compound, symmetry, system, method, remark, formation energy per atom [eV atom⁻¹], measured
TaMo, No. 99, -, SG4, doubtful: it includes the strain energy of another functional's geometry, -0.2, -
Mg4Zr4Pd7Pt, Cm, -, GGA-PBEsol, -, -0.7, -
Nb3WTe8, -, 2D sheet, r²SCAN, -, -0.4, -
Bi2Se2Te, No. 160, -, PET-OMat-S+D3(BJ) (machine-learned potential), -, -0.3, Bi2Se2Te (R-3m): formation enthalpy = -128 kJ/mol